According to DFT-PBEsol, intermetallic Hf8Al(001) (I4/mmm) (slab thickness = 8.5 Å) has a surface energy of 1.87 J/m^2. At the SevenNet-l3i5 (machine-learned potential) level, Ba2LaRuS3O3 (Fmm2) shows a maximum phonon frequency at Γ (simulation cell) of 667.1 cm⁻¹.